Computed values

At the r²SCAN level, TaWS8 (#89) shows an electronic density of states near the Fermi level (within about 0.2 eV) of 0.220 states/eV per atom.
According to DFT-LDA, L11 NiCu (R-3m) (-1.6% uniaxial strain along [1-100]) (remark: doubtful) has an electronic density of states near the Fermi level (within about 0.2 eV) of 0.788 states/eV per atom and a uniaxial tensile stress (negative in compression) of -4.307 GPa.
According to GGA-PBE, VW3CN3 (#156) (fixed NbW3CN3 cell) has an electronic density of states near the Fermi level (within about 0.2 eV) of 0.484 states/eV per atom.
At the GGA-PBEsol level, AuCu3-type YIn3 (#221) shows an electronic density of states near the Fermi level (within about 0.2 eV) of 0.477 states/eV per atom, a Hill shear modulus of 31.14 GPa, a polycrystalline Young's modulus (Hill) of 80.43 GPa, an elastic constant C11 of 102.7 GPa, an elastic constant C12 of 45.07 GPa and an elastic constant C44 of 32.81 GPa.
According to GGA-PBEsol, TaWCo6 (#225) (remark: doubtful: the average over energy may be far from the value at the Fermi level itself, and can even change the other way) has an electronic density of states near the Fermi level (within about 0.2 eV) of 0.913 states/eV per atom.
According to GGA-PBEsol, Sr2TiMoO6 (I4/m) has an electronic density of states near the Fermi level (within about 0.2 eV) of 0.315 states/eV per atom and a max. atomic spin moment ms of 0.000 Bohr magnetons.
At the GGA-PBE level, an ultrathin sheet of TaWS4 (uniaxial strain of +0.75% in the sheet plane, transverse to the shortest primitive vector) shows an electronic density of states near the Fermi level (within about 0.2 eV) of 0.404 states/eV per atom, a strain energy per atom of 0.618 meV/atom and a uniaxial stress as force per unit width (positive for tension) of 0.925 N/m.
According to GGA-PBE, Ba2FeNbO6 (P4/mmm) (+3% uniaxial strain along [100]) (remark: not the ground state) has an electronic density of states near the Fermi level (within about 0.2 eV) of 0.245 states/eV per atom, a spin polarization ratio near the Fermi energy of -37.89 % and a max. atomic spin moment ms of 3.470 Bohr magnetons.
At the r2SCAN+rVV10 level, FeSe (#129) (remark: not the ground state; doubtful) shows an electronic density of states near the Fermi level (within about 0.2 eV) of 0.749 states/eV per atom and a mean Fermi velocity ⟨vF⟩ of 2.419 10⁵ m/s.
According to GGA-PBE, WMo2Ni2 (C2/m) (+2% uniaxial strain along [100]) has an electronic density of states near the Fermi level (within about 0.2 eV) of 0.755 states/eV per atom, a strain energy per atom of 5.145 meV/atom and a uniaxial tensile stress (negative in compression) of 5.742 GPa.
At the SCAN level, HfMoS2Te2 (P3m1) (+1.6% biaxial strain in the (0001) plane, other dimensions held) shows an electronic density of states near the Fermi level (within about 0.2 eV) of 0.298 states/eV per atom.
According to GGA-PBEsol, NbC (#194) has an electronic density of states near the Fermi level (within about 0.2 eV) of 0.455 states/eV per atom.
At the r²SCAN level, ZrTiSi2 (Pmm2) (at 5 GPa) shows an electronic density of states near the Fermi level (within about 0.2 eV) of 0.455 states/eV per atom and a mean Fermi velocity ⟨vF⟩ of 5.053 10⁵ m/s.
At the GGA-PBEsol level, TiTa3Mo4 (#35) (under biaxial strain of +1% in the (010) plane, other dimensions fixed) shows an electronic density of states near the Fermi level (within about 0.2 eV) of 0.932 states/eV per atom, a strain energy per atom of 4.699 meV/atom and an average in-plane stress (tensile positive) of 4.829 GPa.
According to DFT-LDA, PtNiAl2 (P4/mmm) (+1.12% shear strain between [010] and [001]) has an electronic density of states near the Fermi level (within about 0.2 eV) of 0.379 states/eV per atom and a mean Fermi velocity ⟨vF⟩ of 7.634 10⁵ m/s.
At the r2SCAN+rVV10 level, ZrSnTe4 (P-3m1) (-0.5% biaxial strain in the (0001) plane) shows an electronic density of states near the Fermi level (within about 0.2 eV) of 0.257 states/eV per atom.